Simulation summary

crystal	space group	system	theory	remark	conduction-band effective mass [m₀]	measured
Sr3ZrTi2O9	P4/mmm	+2% biaxial strain in the (110) plane	r²SCAN	-	0.70	-
tetragonal GaAlO3	I4/mcm, #140	-	r²SCAN	-	0.21	-
monoclinic LaLuY2O6	Pm, #6	-3% uniaxial strain along [010]	GGA-PBEsol	-	0.94	-
monoclinic LiBiV2O7	C2, #5	-	GGA-PBEsol	doubtful	1.95	-
NaCl-type sodium hydride	-	-1.2% uniaxial strain along [001]	PBE+D3(BJ)	-	0.47	-
orthorhombic LuScZr2O7	Imma, #74	-	GGA-PBEsol	-	0.60	-
MgHf2O5	Cmcm	-	GGA-PBE	doubtful	0.48	-
monoclinic InGa4AlN6	Cm, #8	-	r²SCAN	-	0.19	-
orthorhombic Pb2BiTaO6	Amm2, #38	-	GGA-PBEsol	-	0.52	-
Li2TaNbO6	R3	-3% uniaxial strain along [0001], other dimensions held	GLLB-SC	doubtful	1.91	-
4H-ZnS	P63mc	-	PBEsol+U	-	0.18	ZnS (hexagonal (C6v)): electron mass = 0.28 m_e (single crystal)
YAlO3	C2/m	-	GGA-PBEsol	-	0.95	-